Computed values

crystal  space group  case  functional  result
Nb2Mo6C3N5  P3m1, trigonal  -  r²SCAN  lattice parameter a 2.900 Å; lattice parameter c 22.91 Å
AuSbS2  P-1, triclinic  neutral Sb vacancy, 32 atoms/cell  rVV10  total magnetic moment per cell 1 Bohr magnetons; maximum site-projected spin moment 0.224 Bohr magnetons